DFT results

At the DD-r2SCAN level, a pair made of Zn-site Li and In-site W in InGaZnO4 (P2/m) (ordered cations, ground-state configuration in each charge state) (remark: not checked against measurements) shows a lowest eigenvalue of the elastic dipole tensor in charge state +2, with the Fermi level at the VBM (positive for lattice expansion) of -8.5 eV, a middle eigenvalue of the elastic dipole tensor, charge state +2, EF at the valence band maximum (positive for lattice expansion) of 2.9 eV and a highest principal component of the elastic dipole tensor, P_max (charge state +2, Fermi level at the valence band maximum, positive for expansion of the host) of 11.4 eV.